With DD-r2SCANH, we obtain for Cd substituting for Ca in CaWO4 [I41/a] (1 in 8) a computed widest gap near the Fermi level of 6.721 eV and a computed gap between filled and empty levels of 6.721 eV. Calculations on a (001) slab of Au1 Na2 O2 Rb1 [Pnnm] (film thickness 10.1 Å) with HSE06 yield a computed smallest direct gap of 2.074 eV. Calculations on Bi1 Br5 Sr4 [C2/m] with PET-OMat-S (machine-learned potential) (remark: without LO-TO splitting) yield a highest zone-center phonon frequency of 143 cm⁻¹. Calculations on Al1 Ir1 Pd1 Zr1 [F-43m] with PBEsol yield a volume of 16 Å³ per atom. With PET-OMat-S (machine-learned potential), we obtain for Al2 Co5 Cu3 [Pm] a transverse speed of sound in a polycrystal of 2.826 km/s and an elastic Debye temperature of 414.0 K. With PBEsol, we obtain for a (100) slab of Au4 Cr1 Pd4 [I4/mmm] (film thickness 8.4 Å) (remark: not the ground state) a net magnetic moment of 0.4 μB per atom. Calculations on Al3 Au2 Hf1 Pt1 Zr2 [Amm2] with r2SCAN+SOC yield a density of states within about 0.4 eV of the Fermi level of 0.358 states/eV per atom. With r²SCAN, we obtain for Fe incorporated on the W sublattice (Fe$_{\mathrm{W}}$) (next to 7 Ta and 7 W) in Ta7 W5 [Cmmm] (1/10 substitution) a density of states within about 0.4 eV of the Fermi level of 0.737 states/eV per atom. With HSE12s, we obtain for a (100) slab of Co4 Ir1 Rh2 [C2/m] (film thickness 8.5 Å) (remark: doubtful) a work function of 4.3 eV. With AM05, we obtain for Cr4 Cu1 Te8 [F-43m] a net magnetic moment of 0.8 μB per atom. Calculations on 2H-WTe$_2$ [P6$_3$/mmc] with rev-vdW-DF2 (remark: doubtful) yield a hole mass (harmonic mean over directions) of 0.479 m_e. Calculations on Ba1 Nb2 O6 [C2/m] with MACE-MPA-0 (machine-learned potential) yield a lowest optical phonon at the zone centre (negative if imaginary) of 81.50 cm⁻¹. With r²SCAN, we obtain for Au1 Mg1 Sr2 [P4/mmm] a density of states within about 0.2 eV of the Fermi level of 0.754 states/eV per atom. With LDA, we obtain for a sheet of Hf3S4SeTe [Cm] (2 layers) (remark: doubtful) an electron affinity of 5.3 eV. With MACE-MPA-0 (machine-learned potential), we obtain for a (110) slab of Cu7 Ni3 [C2/m] (film thickness 10.2 Å) a surface energy of 1.7 J/m². Calculations on the (110) surface of MgZrPtAg [F-43m] (4.6 Å film) with mBEEF (remark: doubtful: it includes the strain energy of another functional's geometry) yield a surface energy of 1.3 J/m².